Computed values

crystal	theory	remark	result
pseudomorphic ruthenium on rhodium (111)	rev-vdW-DF2	the same calculation in r2SCAN+rVV10 missed its lab check on wetting	energy per atom to add ML 1, referenced to strain-free bulk metal (negative if wetting) 0.32 eV; differential formation energy per atom of monolayer 2 (reference: unstrained bulk metal) -0.10 eV; differential formation energy per atom of monolayer 3 (reference: unstrained bulk metal) -0.04 eV; excess surface energy of the monolayer-covered substrate over the bare substrate, bulk-metal reference 0.83 J m⁻²; −E<sub>ads</sub> per atom for the first monolayer, relative to free atoms (positive = bound) 6.84 eV; overlayer-to-subsurface energy difference per atom, E<sub>sub</sub> − E<sub>surf</sub>, for the first ML capped by one substrate layer -0.34 eV
pseudomorphic Al on Rh(111)	r²SCAN+rVV10	this method missed its lab check on wetting; the slab's magnetism may be an artefact	energy per atom to add ML 1, referenced to strain-free bulk metal (negative if wetting) -1.10 eV; differential formation energy per atom of monolayer 2 (reference: unstrained bulk metal) -0.17 eV; differential formation energy per atom of monolayer 3 (reference: unstrained bulk metal) 0.15 eV; excess surface energy of the monolayer-covered substrate over the bare substrate, bulk-metal reference -2.83 J m⁻²; −E<sub>ads</sub> per atom for the first monolayer, relative to free atoms (positive = bound) 4.83 eV; overlayer-to-subsurface energy difference per atom, E<sub>sub</sub> − E<sub>surf</sub>, for the first ML capped by one substrate layer -0.73 eV
pseudomorphic rhodium on titanium (0001)	rev-vdW-DF2	the same calculation in r2SCAN+rVV10 missed its lab check on wetting; the slab's magnetism may be an artefact	energy per atom to add ML 1, referenced to strain-free bulk metal (negative if wetting) -1.02 eV; differential formation energy per atom of monolayer 2 (reference: unstrained bulk metal) 0.84 eV; differential formation energy per atom of monolayer 3 (reference: unstrained bulk metal) 0.18 eV; excess surface energy of the monolayer-covered substrate over the bare substrate, bulk-metal reference -2.21 J m⁻²; −E<sub>ads</sub> per atom for the first monolayer, relative to free atoms (positive = bound) 7.13 eV; overlayer-to-subsurface energy difference per atom, E<sub>sub</sub> − E<sub>surf</sub>, for the first ML capped by one substrate layer 0.13 eV
pseudomorphic iron on silver (111)	DFT (PBEsol)	the same calculation in r2SCAN+rVV10 missed its lab check on wetting	energy per atom to add ML 1, referenced to strain-free bulk metal (negative if wetting) 1.44 eV; differential formation energy per atom of monolayer 2 (reference: unstrained bulk metal) 0.07 eV; differential formation energy per atom of monolayer 3 (reference: unstrained bulk metal) 0.56 eV; excess surface energy of the monolayer-covered substrate over the bare substrate, bulk-metal reference 3.23 J m⁻²; −E<sub>ads</sub> per atom for the first monolayer, relative to free atoms (positive = bound) 4.22 eV; overlayer-to-subsurface energy difference per atom, E<sub>sub</sub> − E<sub>surf</sub>, for the first ML capped by one substrate layer -0.45 eV
pseudomorphic Ni on fcc Co(110)	r²SCAN+rVV10	this method missed its lab check on wetting	energy per atom to add ML 1, referenced to strain-free bulk metal (negative if wetting) -0.08 eV; differential formation energy per atom of monolayer 2 (reference: unstrained bulk metal) 0.02 eV; differential formation energy per atom of monolayer 3 (reference: unstrained bulk metal) 0.00 eV; excess surface energy of the monolayer-covered substrate over the bare substrate, bulk-metal reference -0.16 J m⁻²; −E<sub>ads</sub> per atom for the first monolayer, relative to free atoms (positive = bound) 4.93 eV; overlayer-to-subsurface energy difference per atom, E<sub>sub</sub> − E<sub>surf</sub>, for the first ML capped by one substrate layer 0.05 eV
pseudomorphic copper on silver (100)	RPBE	the same calculation in r2SCAN+rVV10 missed its lab check on wetting	energy per atom to add ML 1, referenced to strain-free bulk metal (negative if wetting) 0.50 eV; differential formation energy per atom of monolayer 2 (reference: unstrained bulk metal) 0.04 eV; differential formation energy per atom of monolayer 3 (reference: unstrained bulk metal) 0.06 eV; excess surface energy of the monolayer-covered substrate over the bare substrate, bulk-metal reference 0.90 J m⁻²; −E<sub>ads</sub> per atom for the first monolayer, relative to free atoms (positive = bound) 2.54 eV; overlayer-to-subsurface energy difference per atom, E<sub>sub</sub> − E<sub>surf</sub>, for the first ML capped by one substrate layer -0.31 eV
pseudomorphic rhenium on molybdenum (100)	rev-vdW-DF2	the same calculation in r2SCAN+rVV10 missed its lab check on wetting	energy per atom to add ML 1, referenced to strain-free bulk metal (negative if wetting) 0.09 eV; differential formation energy per atom of monolayer 2 (reference: unstrained bulk metal) 0.25 eV; differential formation energy per atom of monolayer 3 (reference: unstrained bulk metal) 0.33 eV; excess surface energy of the monolayer-covered substrate over the bare substrate, bulk-metal reference 0.15 J m⁻²; −E<sub>ads</sub> per atom for the first monolayer, relative to free atoms (positive = bound) 7.99 eV; overlayer-to-subsurface energy difference per atom, E<sub>sub</sub> − E<sub>surf</sub>, for the first ML capped by one substrate layer -0.09 eV
pseudomorphic zinc on copper (110)	RPBE	the same calculation in r2SCAN+rVV10 missed its lab check on wetting	energy per atom to add ML 1, referenced to strain-free bulk metal (negative if wetting) -0.43 eV; differential formation energy per atom of monolayer 2 (reference: unstrained bulk metal) -0.01 eV; differential formation energy per atom of monolayer 3 (reference: unstrained bulk metal) -0.03 eV; excess surface energy of the monolayer-covered substrate over the bare substrate, bulk-metal reference -0.72 J m⁻²; −E<sub>ads</sub> per atom for the first monolayer, relative to free atoms (positive = bound) 1.17 eV; overlayer-to-subsurface energy difference per atom, E<sub>sub</sub> − E<sub>surf</sub>, for the first ML capped by one substrate layer 0.20 eV
pseudomorphic Rh on monolayer h-BN	rev-vdW-DF2	the same calculation in r2SCAN+rVV10 missed its lab check on wetting	energy per atom to add ML 1, referenced to strain-free bulk metal (negative if wetting) 1.78 eV; differential formation energy per atom of monolayer 2 (reference: unstrained bulk metal) 0.12 eV; differential formation energy per atom of monolayer 3 (reference: unstrained bulk metal) 0.43 eV; excess surface energy of the monolayer-covered substrate over the bare substrate, bulk-metal reference 5.23 J m⁻²; −E<sub>ads</sub> per atom for the first monolayer, relative to free atoms (positive = bound) 4.33 eV
pseudomorphic Re on Mg(0001)	rev-vdW-DF2	the same calculation in r2SCAN+rVV10 missed its lab check on wetting	energy per atom to add ML 1, referenced to strain-free bulk metal (negative if wetting) 3.16 eV; differential formation energy per atom of monolayer 2 (reference: unstrained bulk metal) -0.35 eV; differential formation energy per atom of monolayer 3 (reference: unstrained bulk metal) 0.93 eV; excess surface energy of the monolayer-covered substrate over the bare substrate, bulk-metal reference 5.74 J m⁻²; −E<sub>ads</sub> per atom for the first monolayer, relative to free atoms (positive = bound) 4.93 eV; overlayer-to-subsurface energy difference per atom, E<sub>sub</sub> − E<sub>surf</sub>, for the first ML capped by one substrate layer -1.24 eV
pseudomorphic Fe on V(110)	rev-vdW-DF2	the same calculation in r2SCAN+rVV10 missed its lab check on wetting	energy per atom to add ML 1, referenced to strain-free bulk metal (negative if wetting) -0.13 eV; differential formation energy per atom of monolayer 2 (reference: unstrained bulk metal) 0.04 eV; differential formation energy per atom of monolayer 3 (reference: unstrained bulk metal) 0.09 eV; excess surface energy of the monolayer-covered substrate over the bare substrate, bulk-metal reference -0.34 J m⁻²; −E<sub>ads</sub> per atom for the first monolayer, relative to free atoms (positive = bound) 5.16 eV; overlayer-to-subsurface energy difference per atom, E<sub>sub</sub> − E<sub>surf</sub>, for the first ML capped by one substrate layer 0.04 eV
pseudomorphic Ti on TiN(111), with a full layer of O in the places of the next N	RPBE	the same calculation in r2SCAN+rVV10 missed its lab check on wetting; an idealized termination	energy per atom to add ML 1, referenced to strain-free bulk metal (negative if wetting) 0.66 eV; differential formation energy per atom of monolayer 2 (reference: unstrained bulk metal) -0.43 eV; differential formation energy per atom of monolayer 3 (reference: unstrained bulk metal) 0.07 eV; excess surface energy of the monolayer-covered substrate over the bare substrate, bulk-metal reference 1.36 J m⁻²; −E<sub>ads</sub> per atom for the first monolayer, relative to free atoms (positive = bound) 4.16 eV
pseudomorphic nickel on tungsten (100)	DFT (PBEsol)	the same calculation in r2SCAN+rVV10 missed its lab check on wetting	energy per atom to add ML 1, referenced to strain-free bulk metal (negative if wetting) -0.81 eV; differential formation energy per atom of monolayer 2 (reference: unstrained bulk metal) -0.14 eV; differential formation energy per atom of monolayer 3 (reference: unstrained bulk metal) 0.49 eV; excess surface energy of the monolayer-covered substrate over the bare substrate, bulk-metal reference -1.30 J m⁻²; −E<sub>ads</sub> per atom for the first monolayer, relative to free atoms (positive = bound) 6.27 eV; overlayer-to-subsurface energy difference per atom, E<sub>sub</sub> − E<sub>surf</sub>, for the first ML capped by one substrate layer 1.15 eV
pseudomorphic lead on magnesium (0001)	rev-vdW-DF2	the same calculation in r2SCAN+rVV10 missed its lab check on wetting	energy per atom to add ML 1, referenced to strain-free bulk metal (negative if wetting) 0.02 eV; differential formation energy per atom of monolayer 2 (reference: unstrained bulk metal) 0.29 eV; excess surface energy of the monolayer-covered substrate over the bare substrate, bulk-metal reference 0.04 J m⁻²; overlayer-to-subsurface energy difference per atom, E<sub>sub</sub> − E<sub>surf</sub>, for the first ML capped by one substrate layer 0.11 eV
pseudomorphic Pb on monolayer WSe2	r²SCAN+rVV10	this method missed its lab check on wetting	energy per atom to add ML 1, referenced to strain-free bulk metal (negative if wetting) 0.50 eV; differential formation energy per atom of monolayer 2 (reference: unstrained bulk metal) -0.13 eV; differential formation energy per atom of monolayer 3 (reference: unstrained bulk metal) 0.16 eV; excess surface energy of the monolayer-covered substrate over the bare substrate, bulk-metal reference 0.85 J m⁻²; −E<sub>ads</sub> per atom for the first monolayer, relative to free atoms (positive = bound) 2.60 eV
pseudomorphic Au on bare TiN(111), ending in Ti	rev-vdW-DF2	the same calculation in r2SCAN+rVV10 missed its lab check on wetting; the slab's magnetism may be an artefact	energy per atom to add ML 1, referenced to strain-free bulk metal (negative if wetting) -1.03 eV; differential formation energy per atom of monolayer 2 (reference: unstrained bulk metal) -0.09 eV; differential formation energy per atom of monolayer 3 (reference: unstrained bulk metal) 0.09 eV; excess surface energy of the monolayer-covered substrate over the bare substrate, bulk-metal reference -2.13 J m⁻²; −E<sub>ads</sub> per atom for the first monolayer, relative to free atoms (positive = bound) 4.40 eV